Simulation summary

r²SCAN on HSE06 geometries run on monoclinic HfO2, Si_Hf, charge +1, spin 1/2, about C1 symmetry, nucleus: Hf with 7 O at 2.02 to 2.39 Å, 2.07 Å from the atom with the most spin (remark: the isotropic part lacks core polarization) finished: isotropic ¹⁷⁷Hf hyperfine coupling a = -19.9 MHz, axial ¹⁷⁷Hf hyperfine coupling b (A∥ = a + 2b) = -0.86 MHz